Computed values

formula, space group, theory, remark, result
In4KRb3P4H4, "R3m, rhombohedral", PET-OMAD-S (machine-learned potential), -, c44 17.51 GPa; ν (Hill average) 0.245; longitudinal wave speed c_L in a polycrystal 3.778 km/s; v_t (polycrystal) 2.195 km/s; θ_D from the mean sound velocity 251.7 K
Sr2OTe, "P4/nmm, tetragonal", PET-OMAD-S (machine-learned potential), -, c44 16.58 GPa; ν (Hill average) 0.329
Mo2VTiN4, "P3m1, trigonal", PET-MAD-S 1.6 (machine-learned potential), -, c44 232.6 GPa; ν (Hill average) 0.243; longitudinal wave speed c_L in a polycrystal 8.427 km/s; v_t (polycrystal) 4.910 km/s; θ_D from the mean sound velocity 762.6 K
Mo3Ta, "Fm-3m, cubic", DFT-PBEsol, -, c44 96.35 GPa; ν (Hill average) 0.310; longitudinal wave speed c_L in a polycrystal 5.841 km/s; v_t (polycrystal) 3.067 km/s; θ_D from the mean sound velocity 406.7 K
CuCo4Ti, "F-43m, cubic", DFT-r2SCAN, doubtful, c44 80.89 GPa; maximum atom-resolved spin moment 1.770 μ_B; ν (Hill average) 0.335; longitudinal wave speed c_L in a polycrystal 5.749 km/s; v_t (polycrystal) 2.863 km/s; θ_D from the mean sound velocity 417.8 K
AuCuSr4As2, "P4/mmm, tetragonal", MACE-MPA-0 (machine-learned potential), -, c44 14.46 GPa; ν (Hill average) 0.267; longitudinal wave speed c_L in a polycrystal 3.222 km/s; v_t (polycrystal) 1.816 km/s; θ_D from the mean sound velocity 198.4 K
W3Se4, "P6_3/m, hexagonal", PET-OMat-S (machine-learned potential), -, c44 40.70 GPa; ν (Hill average) 0.246; longitudinal wave speed c_L in a polycrystal 3.506 km/s; v_t (polycrystal) 2.034 km/s; θ_D from the mean sound velocity 243.4 K
GaGeSb, "P-3m1, trigonal", PET-MAD-S 1.6 (machine-learned potential), -, c44 24.15 GPa; ν (Hill average) 0.279; empirically predicted hardness H_V 4.086 GPa; longitudinal wave speed c_L in a polycrystal 4.051 km/s; v_t (polycrystal) 2.243 km/s; θ_D from the mean sound velocity 247.4 K